{"compound": "Hf4C3N", "space_group": "Pm-3m", "system": "neutral antisite N on the C sublattice (N_C), 32-atom cell, from the pure elements", "method": "MACE-MPA-0 (machine-learned potential)", "E_form [eV]": -1.83}
{"compound": "Ti4AlC2As", "space_group": "P-6m2", "system": "neutral vacant Al site (Va_Al), 32-atom cell, from the pure elements", "method": "r2SCAN", "E_form [eV]": 2.95}
{"compound": "AlSnN2H", "space_group": "P-6m2", "system": "neutral antisite Sn on the Al sublattice (Sn_Al), 30-atom cell, from the pure elements", "method": "PET-OMat-S (machine-learned potential)", "E_form [eV]": 2.57}
{"compound": "Cs3NbO8", "space_group": "I-42m", "system": "neutral vacant Cs site (Va_Cs) (12-fold site), 48-atom cell, from the pure elements", "method": "r2SCAN+D3(BJ)", "remark": "doubtful: it includes the strain energy of another functional's geometry", "E_form [eV]": 4.54}
{"compound": "orthorhombic BaTiO3", "system": "neutral vacant Ba site (Va_Ba), under +2.4% of biaxial strain in the (001) plane, 30-atom cell, from the pure elements", "method": "RPBE", "remark": "doubtful: it includes the strain energy of another functional's geometry", "E_form [eV]": 8.27}
{"compound": "Mg2GeSiN4", "space_group": "Pc", "system": "neutral N vacancy (site 4 of 4), 32-atom cell, from the pure elements", "method": "PBE", "remark": "doubtful: it includes the strain energy of another functional's geometry", "E_form [eV]": 3.85}
{"compound": "RhNiAl2", "space_group": "P4/mmm", "system": "neutral Ni-on-Rh antisite, 32-atom cell, from the pure elements", "method": "MACE-MPA-0 (machine-learned potential)", "E_form [eV]": 0.95}
{"compound": "YInN2", "space_group": "R-3m", "system": "neutral vacant N site (Va_N), 28-atom cell, from the pure elements", "method": "MACE-MPA-0 (machine-learned potential)", "E_form [eV]": 2.11}
{"compound": "beta-Si3N4", "system": "neutral Si self-interstitial (Si_i), 28-atom cell, N-rich", "method": "BLYP", "remark": "doubtful: it includes the strain energy of another functional's geometry", "E_form [eV]": 9.81}
{"compound": "ordered W0.5Mo0.5STe", "space_group": "P3m1", "system": "neutral vacant Mo site (Va_Mo), 24-atom cell, from the pure elements", "method": "rev-vdW-DF2", "E_form [eV]": 3.86}
{"compound": "IrRhAl2", "space_group": "P4/mmm", "system": "neutral vacant Ir site (Va_Ir), 32-atom cell, from the pure elements", "method": "r2SCAN", "remark": "doubtful", "E_form [eV]": 1.71}
{"compound": "Sc2InN3", "space_group": "Immm", "system": "neutral Sc-on-In antisite, 30-atom cell, from the pure elements", "method": "PBE", "remark": "doubtful: it includes the strain energy of another functional's geometry", "E_form [eV]": -5.02}